r2SCAN gives Y2Ta4Al3N3 (C2/c) a mean net atomic charge of Y from Bader analysis of 1.59 e, a mean net atomic charge of Ta from Bader analysis of 0.87 e, a mean net atomic charge of Al from Bader analysis of -0.39 e and a mean net atomic charge of N from Bader analysis of -1.83 e. r2SCAN gives the Ca-Pu-Ir compound Ca2PuIr2 (Immm) a modulus of the Pu atomic spin moment with SO coupling of 4.25 μ_B and a modulus of the Ir atomic spin moment with SO coupling of 0.27 μ_B. HSE06 gives the calcium cobalt hafnium oxide Ca2CoHfO6 (P21/c) a calculated minimum direct energy gap of 2.81 eV and a calculated band gap including spin-orbit coupling of 2.79 eV. r2SCAN+rVV10 gives the barium silver gold antimonide BaAgAuSb2 (I-4m2) a mean net atomic charge of Ba from Bader analysis of 1.34 e, a mean net atomic charge of Ag from Bader analysis of -0.14 e, a mean net atomic charge of Au from Bader analysis of -0.68 e and a mean net atomic charge of Sb from Bader analysis of -0.26 e. r2SCAN gives the strontium palladium zinc antimonide Sr2Pd4ZnSb3 (P-4m2) an orbital-resolved DOS at EF for Sr 4d (eV⁻¹ per Sr atom) of 0.40, an orbital-resolved DOS at EF for Pd 4d (eV⁻¹ per Pd atom) of 0.28, an orbital-resolved DOS at EF for Zn 3d (eV⁻¹ per Zn atom) of 0.005, an orbital-resolved DOS at EF for Sb 5s (eV⁻¹ per Sb atom) of 0.029 and an orbital-resolved DOS at EF for Sb 5p (eV⁻¹ per Sb atom) of 0.51. r2SCAN+rVV10 gives the lithium niobium bromide Li2NbBr6 (R-3) a formation energy from the elements of -1.34 eV atom⁻¹. r2SCAN+U gives LaMnF7 (P21/c) an absolute value of the nuclear quadrupole coupling constant of manganese of 2.55 MHz and a max. NQR freq. (Mn) of 0.737 MHz. r2SCAN predicts that Tl2Se2O5 (P1) has an effective mass of electrons at an angle of 17° to [10−1] of 0.64 m₀, an effective mass of electrons at an angle of 16° to [101] of 1.4 m₀ and an effective electron mass at 15° to the b* axis of 4.5 m₀.